First-principles data

a-Ga-Zn-O (cation ratio Ga:Zn = 5:1), O atom (bonded to 2 Ga and 2 Zn; 3.89 Å from the defect) at an O vacancy holding one H (charge +1; as H on metal; the missing O was bonded to 3 Ga; nearest metals Ga at 1.9 Å, Ga at 2.0 Å, Ga at 2.3 Å, Ga at 3.4 Å and Ga at 3.4 Å); r2SCAN meta-GGA (remark: such values missed their lab check; a learned potential made the glass); quadrupole coupling C_Q of ¹⁷O 2.60 MHz; field-gradient asymmetry η 0.21
amorphous indium gallium zinc oxide with an atomic ratio of In:Ga:Zn = 2:1:2, In atom (bonded to 6 O; 2.77 Å from the defect) at interstitial H (charge +1; as a hydroxyl; nearest metals Zn at 2.4 Å, In at 2.7 Å, In at 2.7 Å, In at 2.8 Å and Zn at 2.9 Å); HSE06 on r²SCAN geometries (remark: such values missed their lab check, which had only other elements; a learned potential made the glass); quadrupole coupling C_Q of ¹¹⁵In -339 MHz
CH3C* → CH2C* + H* on Al/Cu-terminated θ-CuAl2(101); RPBE//rev-vdW-DF2; activation barrier from the adsorbed reactant 1.16 eV
OsAl (Pm-3m), vacancy-mediated migration of W, solute W substituted for Os plus an Os vacancy as the starting pair, whose minimum-energy configuration has W on the Al site, rich conditions bounded by the pure elements or by vacancies forming spontaneously, ignoring competing phases; RPBE on r²SCAN geometries (remark: the same calculation in r2SCAN missed its lab check; may not be converged with the cell's size; an upper bound; diffusion in real samples may be far faster); activation energy of diffusion with equilibrium vacancies (Os-rich) 3.67 eV; activation energy of diffusion with equilibrium vacancies (Al-rich) 2.95 eV
reaction Ir(EtCp)(chd)* → Ir(cyclo[CH2CHCHCHCHCH])(EtCp)* + H* on Ir(211) precovered with 7.7 CO per nm², 1.82 nm² cell, chd: 1,3-cyclohexadiene; RPBE//rev-vdW-DF2 (remark: the clean surface's value is doubtful); energy of the transition state less that on the clean surface, both relative to the gas 5.20 eV
a-In-Zn-O (cation ratio In:Zn = 1:3), In atom (bonded to 6 O; 3.16 Å from the defect) at interstitial H (charge -1; as H on metal; nearest metals Zn at 1.6 Å, In at 1.9 Å, Zn at 2.7 Å, Zn at 3.0 Å and Zn at 3.1 Å); LAK on r²SCAN geometries (remark: such values missed their lab check, which had only other elements; a learned potential made the glass; usually not the lowest form at this charge; the sign means little, as η is near 1); quadrupole coupling C_Q of ¹¹⁵In -199 MHz
bare 4H-SiC(11-20), C atom (bonded to 2 H, C and S) of intact adsorbed EtSH, coverage 0.93 per nm²; r²SCAN ΔSCF on r²SCAN+rVV10 geometries (remark: its lab check passed, but had no case like this; at best metastable, as a reacted form is lower); initial-state part of the C 1s shift (relative to the substrate's own line) 2.28 eV
GaP, (V_Ga–O_P) defect complex, charge -1, spin 1/2, about C1 symmetry, nucleus: P with 3 Ga at 2.32 to 2.36 Å, 3.44 Å from the atom with the most spin; HSE06 hybrid DFT; net spin on the atom (in its Voronoi cell) 0.267 electrons; net s spin on the atom (in its PAW sphere) 0.024 electrons; net p spin on the atom (in its PAW sphere) 0.142 electrons